Computed values

Crystal & Space group & System & Functional & Remark & Surface energy [J/m²] \\
\hline
ordered Mg$_{0.875}$Cd$_{0.0625}$Zn$_{0.0625}$O & P4/mmm & (001) facet & r²SCAN & - & 1.0 \\
Ni$_6$FeZr$_2$ & C2/m & (13$\bar{1}$) facet & r²SCAN & - & 2.4 \\
SnIn$_2$CdAs$_4$ & I$\bar{4}$2m & (102) facet & r²SCAN+rVV10 & - & 0.7 \\
PtAgO$_2$ & P2/m & (10$\bar{1}$) facet & r²SCAN & perhaps lowered by a distortion & 0.7 \\
Ga$_3$Co$_2$Tm & Cmcm & (130) facet & r²SCAN & - & 1.4 \\
ZrSc$_3$O & R3m & (01$\bar{1}$5) facet & r²SCAN & - & 1.4 \\
Cs$_2$SiSe$_2$S & C2/m & (11$\bar{1}$) facet & r²SCAN+rVV10 & - & 0.2 \\
SbSeBr (antimony selenobromide) & Pnma & (001) facet & r²SCAN+rVV10 & - & 0.3 \\
Sn$_2$Ag$_2$Pr & I4/mmm & (104) facet & r²SCAN+rVV10 & - & 0.9 \\
ZrPd3In2 & P-3m1 & (0001) surface & r²SCAN & - & 1.0 \\
YAu6Si2 & P4/mmm & (112) surface & r²SCAN & - & 0.9 \\
Co$_{15}$Ti$_2$Y$_2$ & R$\bar{3}$m & (21$\bar{3}$1) facet & r²SCAN & - & 2.2 \\
scheelite-type rubidium perrhenate & - & (112) facet & r²SCAN & - & 0.2 \\
HfZr7 & Immm & (121) surface & r²SCAN & - & 1.8 \\
MoWZr & Imma & (010) facet & r²SCAN & - & 3.0 \\
LiGdCuTe4 & Pmm2 & (100) surface & r²SCAN & perhaps lowered by a distortion & 0.1 \\